Calculated properties

CsGa3Te8Cl12 (P1), no spin
functional: r2SCAN+rVV10
ρ_calc: 3.82 g/cm³
atomization energy per atom: 2.89 eV atom⁻¹

Ag2Zn2O3(O2) (C2)
functional: r²SCAN
ρ_calc: 5.85 g/cm³
energy relative to competing phases: 82 meV/atom
atomization energy per atom: 3.26 eV atom⁻¹
density of states at the Fermi level: 0.17 per eV per atom

Zn3Sn3P4 (I-4m2)
functional: r2SCAN+rVV10
ρ_calc: 4.84 g/cm³
energy relative to competing phases: 60 meV/atom
atomization energy per atom: 3.13 eV atom⁻¹
density of states at the Fermi level: 0.09 per eV per atom

Cs3Ba2Mg3I13 (P63/m)
functional: r²SCAN
ρ_calc: 3.90 g/cm³
energy relative to competing phases: 33 meV/atom
atomization energy per atom: 2.94 eV atom⁻¹

RhVO4 (P43)
functional: r²SCAN
ρ_calc: 5.85 g/cm³
energy relative to competing phases: 17 meV/atom
atomization energy per atom: 5.42 eV atom⁻¹

Ge2WO5 (P-1)
functional: r²SCAN
ρ_calc: 7.22 g/cm³
energy relative to competing phases: 80 meV/atom
atomization energy per atom: 5.51 eV atom⁻¹

MgCoTe3 (P4/mmm)
functional: r2SCAN+rVV10
ρ_calc: 6.59 g/cm³
energy relative to competing phases: 356 meV/atom
atomization energy per atom: 3.04 eV atom⁻¹
density of states at the Fermi level: 0.45 per eV per atom

Cu4WSe5 (P-1)
functional: r2SCAN+rVV10
ρ_calc: 6.61 g/cm³
energy relative to competing phases: 36 meV/atom
atomization energy per atom: 4.12 eV atom⁻¹
density of states at the Fermi level: 0.05 per eV per atom

MgSiO3 (P21)
functional: r²SCAN
ρ_calc: 2.45 g/cm³
energy relative to competing phases: 128 meV/atom
atomization energy per atom: 5.92 eV atom⁻¹
measured: MgSiO3 (phase not stated): density = 3.192 g/cm³ (298 K)

Sc3HfIrPt3BiSb3 (R3m)
functional: GGA-PBEsol
ρ_calc: 10.87 g/cm³
energy relative to competing phases: 22 meV/atom

CrNiAg2 (P4mm)
functional: r²SCAN
ρ_calc: 9.25 g/cm³
energy relative to competing phases: 69 meV/atom
atomization energy per atom: 3.40 eV atom⁻¹
density of states at the Fermi level: 0.44 per eV per atom

AuGa3O6 (P2/m)
functional: r2SCAN+rVV10
ρ_calc: 7.02 g/cm³
energy relative to competing phases: 45 meV/atom
atomization energy per atom: 4.61 eV atom⁻¹